The reaction O-Cu(acac)* + H2O → O-Cu(OH)* + Hacac (co-reactant's ligand exchange; following O-H* + Cu(acac)2 → O-Cu(acac)* + Hacac; the grafted Cu is bonded to one O of the surface) on alpha-cristobalite SiO2 (101) surface, single silanol coverage 4.9 /nm² (periodic surface cell, 1.63 nm²) was studied in RPBE//r2SCAN+rVV10 (remark: not checked against measurements), where its ΔE_ads before reaction (negative if bound) equals -0.25 eV, its E_rxn (separated products vs. separated reactants) equals 0.58 eV, its E(adsorbed products) − E(separated reactants), before desorption equals 0.61 eV and its energy of desorption of the gaseous product equals -0.03 eV.
Within RPBE//r2SCAN+rVV10, the reaction N-H* + SiBr4 → N-SiBr3* + HBr (first ligand exchange) on β-Si3N4(0001) with 6.0 NH2 and 6.0 NH per nm² (1.50 nm² cell) (remark: not checked against measurements) is found to have a pre-reaction adsorption energy (negative = energetically favorable) of 0.27 eV, an energy of reaction ΔEr (reactants and products both separated) of 0.41 eV and an energy of reaction with all products still adsorbed, relative to the isolated reactants of 1.29 eV.
The reaction Si(SiH3)4(g) → Si(SiH3)3* + SiH3* (dissociative adsorption; the two halves go to facing atoms of two dimer rows) at whichever two nearby dimer atoms give the lowest path (bare Ge and bare Ge) on unpassivated, adsorbate-free Ge(001) surface, 2×1 (periodic surface cell, 2.56 nm²) was studied in HSE06-D3(BJ)//r2SCAN+rVV10 (remark: not checked against measurements), where its ΔE_ads before reaction (negative if bound) equals -1.37 eV, its E(product) − E(separated reactants) equals -2.40 eV and its ΔE_rxn from the separated reactants to the product, at the most favourable site found equals -2.79 eV.
The reaction B2H6(g) → BH3* + BH3(g) (dissociative adsorption) at two neighbouring rebonded atoms at a step's foot (bare Si and bare Si) on 2×1-reconstructed Si(001) with rebonded SB steps, otherwise H-terminated (periodic surface cell, 4.73 nm²) was studied in HSE06-D3(BJ)//r2SCAN+rVV10 (remark: not checked against measurements), where its ΔE_ads before reaction (negative if bound) equals -0.29 eV.
The reaction O-AlMe2* + N2O → O-AlMe(OMe)* + N2 (oxidant's insertion; following O-H* + AlMe3 → O-AlMe2* + CH4; the grafted Al is bonded to one O and one OH of the surface) on hydroxylated α-Al2O3(0001), with 15.3 bridging OH per nm² (1.37 nm² cell) was studied in ωB97M-V//r2SCAN+rVV10 (remark: not checked against measurements), where its ΔE_ads before reaction (negative if bound) equals -0.38 eV, its E_rxn (separated products vs. separated reactants) equals -3.81 eV, its energy of the separated products relative to the separated reactants, at the best site found equals -4.03 eV, its E(adsorbed products) − E(separated reactants), before desorption equals -4.00 eV and its energy of desorption of the gaseous product equals 0.19 eV.